First-principles data

transition-state theory on r2SCAN+rVV10 gives the reaction GeH4 → GeH3* + H* on amorphous Al₂O₃ surface with an OH density of 7.2 nm⁻² (A = 1.11 nm², P = 10 Pa) (remark: this method missed its lab check on sticking probabilities; includes a surface proton's move; one patch of a glass that a learned potential made; the slab has a lower form; with estimated vibrations) a log10 of the first-order pre-exponential factor for reaction of the adsorbed species in s⁻¹ at 250 °C of 12.8 and a base-10 logarithm of the unimolecular rate constant from the adsorbed state in s⁻¹ at 250 °C of -0.1.
DFT-PBEsol predicts that perovskite SrHfO3 with 1 Al for Hf and 1 Nb for Hf in 8 formula units (lowest arrangement found, stress-free, space group P-1, pseudocubic axes a ≤ b ≤ c) (remark: not checked against measurements) has an a-axis length of 4.024 angstrom, a unit cell parameter b of 4.025 angstrom, a c-axis lattice constant of 4.034 angstrom, a formula unit volume Vfu of 65.35 Å3, a mean angle subtended at a shared anion by adjacent octahedral cations of 161.2 degrees and a maximum angular distortion of the unit cell from 90° of 0.1 degrees.
DFT-r2SCAN gives Co_Ni in nickel disilicide (space group Fm3̄m, #225) (remark: not checked against measurements; the real crystal may never be dilute in its defects) a formation energy relative to the most stable Co site in the extreme Ni-rich limit, where a native defect has zero formation energy of 0.00 eV, a formation energy relative to the most stable Co site in the extreme Si-rich limit, where a native defect has zero formation energy of 0.00 eV and a defect formation energy relative to the lowest-energy Co site, with chemical potentials halfway between their extremes of 0.00 eV.
optB88-vdW//r2SCAN+rVV10 predicts that the reaction [C6H17N2Si]* + Hf(OtBu)4 → OtBu* + [C6H17N2Si]Hf(OtBu)3* (Hf(OtBu)4 = tetrakis(tert-butoxo)hafnium) at a full inhibitor layer of bis(dimethylamino)dimethylsilane (bound by SiMe2(NMe2)2 → SiC6H17N2* + ½ H2; 1.9 per nm²) on clean Ru(0001) (lateral cell area: 1.57 nm²) (remark: not checked against measurements; a structure isn't fully relaxed; from a constrained structure, not a true saddle) has a transition-state energy referenced to the reactants at infinite separation of 3.21 eV and an activation energy Ea referenced to the adsorbed state of 4.41 eV.
HSE06 ΔSCF on r2SCAN+rVV10 geometries gives the p(2×2) asymmetric-dimer phase of clean Si₀.₅Ge₀.₅(100) (remark: one random arrangement of the alloy; a 3p hole stands in for the 3d one) a BE(Ge 3d5/2) relative to E_vac for interior atoms ~4 Å beneath the surface (single-line experimental calibration) of 33.94 eV.
scalar-relativistic MP2 gives an isolated pair of neutral Al and Fe atoms (lowest electronic state found, spin-unrestricted) (remark: less sure, as one determinant describes the pair poorly; unlike r2SCAN's) a net number of unpaired electrons at 1.3 Å of 1 and a net number of unpaired electrons at 1.8 Å of 5.
r2SCAN+rVV10 gives HfCl₄ on an initially clean (111) surface of Cu₂O (adsorbed without dissociation, 0.81/nm²) (remark: not checked against measurements; partly dissociated, with a bond stretched by over 18%; the gap nearly closes, so it's sensitive to the cell and method; a bond of the surface opens) an adsorbate binding energy Eb (more negative = stronger binding) of -3.86 eV.
harmonic transition-state theory on RPBE//rev-vdW-DF2 gives Ir(C₂H₄)(ads) → Ir(ads) + C₂H₄(ads) on Ir(211) a log10(kf/s⁻¹) at 200 °C of 3.5, a log10(kf/s⁻¹) at 300 °C of 5.0, a log10(kf/s⁻¹) at 400 °C of 6.1 and a base-10 logarithm of the per-site reverse rate constant in s⁻¹ at 300 °C and unit coverages of 7.1.
DFT-r2SCAN gives Oᵢ in rhodium aluminide (space group Pm3̄m, #221) (most stable position, O coordination: 2 Al) an O vibrational energy ħω (lowest of three modes, frozen host lattice) of 30 meV, an O vibrational energy ħω (middle of three modes, frozen host lattice) of 30 meV and a highest vibrational mode energy ħω of O (host atoms fixed) of 104 meV.
r2SCAN+rVV10 predicts that the reaction Zr-O + H2O → Zr-OH + H-O of one molecule with one Zr-O bond in amorphous-phase ZrO₂ (at one 1.96 Å bond picked for a low product, with the attacked Zr bonded to 6 O, and the leaving O to 2 Zr at an angle of 146° to the bond, at the transition state) (remark: a learned potential made the glass; other bonds change too; the attacked bond doesn't fully break) has a partial-Hessian imaginary frequency (remaining host atoms fixed) of 787 cm-1, a Zr–O distance (attacked atom to leaving atom) of 2.38 angstrom, a distance between the attacked Zr and the O of the molecule of 2.22 angstrom, a d(O_molecule–H_transferred) of 1.15 angstrom and a d(O_leaving–H_transferred) of 1.28 angstrom.
B2GP-PLYP-D3(BJ)//ωB97X-D3(BJ) predicts that the gas-phase electron-impact dissociative ionization e + Mo(CO)₅(N₂) → Mo(CO)₄(N₂)⁺ + CO + 2e (remark: not checked against measurements) has a thermodynamic threshold energy at 0 K of 9.94 eV.
CCSD(T)//ωB97X-D3(BJ) gives the gas-phase dissociative electron attachment e⁻ + Al(nPr)Cl2 → Al(nPr)Cl⁻ + Cl (remark: not checked against measurements) a thermodynamic threshold energy at 0 K of 3.50 eV.
DFT-r2SCAN predicts that Si on Hf's site next to Si on Hf's site in monoclinic HfO2 (space group P21/c) (charge -2, C1 symmetry, atom: the defect's Si with the shorter distance to its nearest O, with 4 O as neighbours) has a maximum eigenvalue of the atom's 3×3 on-site Hessian block (all other atoms frozen) of 43.1 eV/Å², a middle eigenvalue of the on-site force-constant matrix with all other atoms held fixed of 36.8 eV/Å² and an on-site force constant along the softest direction (all other atoms fixed) of 24.9 eV/Å².
r2SCAN + a Boltzmann size-effect model gives LiRhAl2 (space group Fm-3m) ((110) top surface, current along [1-10], single crystal with fully diffuse surfaces) (remark: not checked against measurements; its bulk resistivity comes from a calculation that missed its lab check) a square-wire resistivity at 295 K and 5 nm linewidth of 25.2 μΩ·cm, a square-wire resistivity at 295 K and 10 nm linewidth of 16.7 μΩ·cm and a square-wire resistivity at 295 K and 20 nm linewidth of 12.4 μΩ·cm.
RPBE//rev-vdW-DF2 predicts that ring opening of adsorbed cyclo[C(C)CCHCHCH] to CCHCHCHCC* on Rh(111) has an activation barrier relative to the adsorbed reactant of 0.57 eV.
ωB97X-D3(BJ) predicts that gaseous SiI(OMe)3⁻ (doublet, anion of: iodotrimethoxysilane) (remark: the ion is at best metastable) has a zero point energy (ZPE) of 3.490 eV.
HISS predicts that the N-for-O substitution in amorphous In-Ga oxide with 1 In to every 2 Ga (O site, first shell in the undefected cell: 2 Ga at 1.89, 2.10 Å + 2 In at 2.21, 2.24 Å) (remark: a learned potential made the glass; not checked against measurements, and a related check on crystals missed; one site in one model) has an O-vacancy filling reaction energy vs. ½N₂ (q_empty = 0, q_filled = -1, EF at CBM, favorable below zero) of -0.81 eV and an O-vacancy filling reaction energy vs. ½N₂ (q_empty = +2, q_filled = -1, EF at CBM, favorable below zero) of -1.15 eV.
harmonic transition-state theory on RPBE//rev-vdW-DF2 predicts that the reaction CH2CHC(C)O* → CHCHC(C)O* + H* on Mo(321) has a log10(kf/s⁻¹) at 200 °C of 7.8, a log10(kf/s⁻¹) at 300 °C of 8.7, a log10(kf/s⁻¹) at 400 °C of 9.3 and a base-10 logarithm of the per-site reverse rate constant in s⁻¹ at 300 °C and unit coverages of 5.4.
rev-vdW-DF2 gives an ordered monolayer of the amine C6H7N (R-NH2 → RNH2*, R = phenyl) on bare anatase TiO2(101) (5.17 molecules per nm², 2 per cell) a mean number of adsorbate–substrate bonds of 1 per molecule and an average length of the bonds between the molecule's nitrogen and surface titanium of 2.37 angstrom.
rev-vdW-DF2//r2SCAN+rVV10 predicts that MeOH adsorbed on Si(111), with one CH3 on each top Si atom (adsorbed without dissociation, 0.87/nm²) (remark: not checked against measurements) has an adsorbate binding energy Eb (more negative = stronger binding) of -0.17 eV.
RPBE on rescaled r2SCAN geometries predicts that a freestanding 0.64 nm thick membrane with (001) surface orientation, made of titanium disilicide (space group Fddd, #70) (a < b < c setting, 3 atomic layers thick, ordered H adlayer on the top surface at 5.1 atoms/nm², T = 300 K, transport along [100]) (remark: not checked against measurements) has a Sharvin conductance per unit width with EF shifted by -0.2 eV of 3.74 G₀/nm, a Sharvin conductance per unit width with EF shifted by -0.1 eV of 3.37 G₀/nm, a Sharvin conductance per unit width with EF shifted by +0.1 eV of 4.25 G₀/nm and a Sharvin conductance per unit width with EF shifted by +0.2 eV of 5.51 G₀/nm.
transition-state theory on r2SCAN+rVV10 predicts that the reaction N-H* + MoO2Cl2 → N-MoO2Cl* + HCl at a full inhibitor layer of HCOOH (bound by HCOOH + NH2* → CHO2* + NH3; 4.3 per nm²), less one molecule per cell, on amorphous Si3N4 with 4.3 NH2 and 4.3 NH per nm² (1.16 nm² cell, gas at 10 Pa) (remark: not checked against measurements; its edge-sharing tetrahedra may be unusually reactive; one patch of a glass that a learned potential made; the slab has a lower form; with estimated vibrations) has a base-10 logarithm of the per-site net rate in s⁻¹ at 250 °C, assuming no competing reactions of -0.5, a base-10 logarithm of the per-site net rate in s⁻¹ at 400 °C, assuming no competing reactions of -0.3 and a base-10 logarithm of the per-site net rate in s⁻¹ at 550 °C, assuming no competing reactions of -0.2.
PBE0-D3(BJ)//ωB97X-D3(BJ) predicts that the gas-phase dissociative ionization e⁻ + ZrF(NMe2)2 → ZrF(NMe2) + NMe2⁺ + 2 e⁻ (remark: not checked against measurements; a ground state's spin is unsure; the ion is taken intact, though it has a lower isomer) has a thermodynamic threshold energy at 0 K of 12.62 eV.
B2GP-PLYP-D3(BJ)//ωB97X-D3(BJ) predicts that the gas-phase dissociation SeCl(NEtMe) → SeCl + NEtMe (remark: not checked against measurements) has a dissociation energy at 0 K of 2.35 eV.
r2SCAN-D4//PBE0-D3(BJ) gives the gas-phase reaction Sb(tBu)3 → SbH(tBu)2 + Me2C=CH2 (remark: not checked against measurements) a reaction enthalpy change, ΔH_rxn (298 K) of 64.4 kJ/mol.
rev-vdW-DF2 gives Ti(NH₂)(HI)/TiN(100) with mixed N/Ti termination (remark: some starts fell apart, so it may be short-lived) a r(Ti–N) within the adsorbate of 2.02 angstrom and a largest N-H bond length inside the adsorbate of 1.03 angstrom.
DFT-HSE06 gives Nᵢ in boron nitride (space group F4̄3m, #216) (charge 0, spin 1/2, about D2 symmetry, nucleus: B with 4 N at 1.56 to 1.59 Å, 2.84 Å from the atom with the most spin, mean of 4 alike) a nuclear quadrupole coupling constant of ¹¹B of -0.11 MHz and a spin-up minus spin-down electron count in the atom's Voronoi cell of 0.000 electrons.
HSE06 on r2SCAN+rVV10 geometries gives wurtzite Al0.75Sc0.25N with Ca on 12.5% of the cation sites and compensating vacancies on 4.17% of the N sites (stress-free, one quasi-random Al30Sc12Ca6N46 cell, uniform polarization reversal through the layered hexagonal structure) (remark: not checked against measurements; includes an atom's hop to another site) a ΔEsw (switching barrier) of 87.8 meV per formula unit.
ωB97M-V/C-PCM//B3LYP-D4 with no outer waters and a literature proton hydration energy gives the aqueous half-reaction [Fe(NH3)2(H2O)4]³⁺ + e⁻ ⇌ [Fe(NH3)2(H2O)4]²⁺ (remark: the same calculation in ωB97M-V/SMD missed its lab check) a standard reduction potential vs. SHE of 2.12 V.
DFT-HSE06 gives P_Al in scandium aluminum nitride ScAl₇N₈ (space group Cm, #8) (chemically ordered alloy, 2a site, 4 N neighbors, mean bond length 1.91 Å) (remark: the host's gap may be too narrow) a charge-state transition level (+2/0) referenced to the VBM of 3.74 eV and a charge-state transition level (+2/0) under the CBM of 1.64 eV.
ωB97M-V//ωB97X-D3(BJ) predicts that the reaction CaCl₂(g) + e⁻ → CaCl⁺(g) + Cl(g) + 2e⁻ (remark: not checked against measurements) has a thermodynamic threshold energy at 0 K of 10.91 eV.
DFT-r2SCAN predicts that phosphorus substituted for silicon at the coincidence interface between silicon-terminated CoSi₂(111) and tantalum-terminated WC-structured TaN(0001) (substitutional at the Si site under greatest compression, 0.86 nm² per solute, 7:12 supercell matching, rotation 10.9°, in-plane strain in TaN of -2.2% and -2.2%) (remark: not checked against measurements; an idealized interface, with no sites tried inside the TaN) has an E_seg relative to a substitutional site in bulk CoSi₂ (negative if bound) of -0.28 eV.